First-principles data

crystal & symmetry & case & functional & remark & result \\
\hline
B6 Sc1 Ti2 & P6/mmm & keeping the ScV$_{2}$B$_{6}$ lattice & SevenNet-l3i5 (machine-learned potential) & - & bulk modulus 277 GPa \\
Hf3 In3 Pd2 & P$\bar{6}$2m & - & PET-MAD-S 1.6 (machine-learned potential) & - & energy of formation -0.53 eV per atom \\
CS2 & R-3m & - & HSE06+D3 & - & theoretical band gap 4.16 eV \\
Cr1 Mn1 W1 & Imma & - & PET-OMat-S (machine-learned potential) & - & bulk modulus 243 GPa \\
As1 Ca4 Cl1 Se2 & I4/mmm & - & TPSS & - & volume 26.2 Å³ per atom \\
S4 Ta1 Y1 & P2/m & - & BEEF-vdW & - & theoretical band gap 0.46 eV \\
Ag2 Cu1 Sn3 & R$\bar{3}$c & - & MS2 & - & density of states within about 0.4 eV of the Fermi level 0.368 states/eV per atom \\
Cu1 Ni4 Pt3 & I4/mmm & - & PET-OMat-S (machine-learned potential) & without LO-TO splitting & top optical phonon 241 cm⁻¹ \\
K1 Sc1 Se1 Te1 & R3m & - & DFT-PBEsol & - & hole mass (harmonic mean over directions) 0.300 m_e \\
ordered Mg$_{0.25}$Hg$_{0.5}$Zn$_{0.25}$S & R3m & - & DFT-r2SCAN & - & volume 23.5 Å³ per atom \\
Fe1 In2 O6 Sn1 & R$\bar{3}$ & ferromagnetic & DFT-PBEsol & - & net moment 0.42 μB per atom \\
Ir1 Mo1 Sc1 Ta1 & F$\bar{4}$3m & keeping the TiTaMoIr lattice & PET-OMat-S (machine-learned potential) & - & longitudinal speed of sound in a polycrystal 5.249 km/s; transverse speed of sound in a polycrystal 2.695 km/s; elastic Debye temperature 357.4 K \\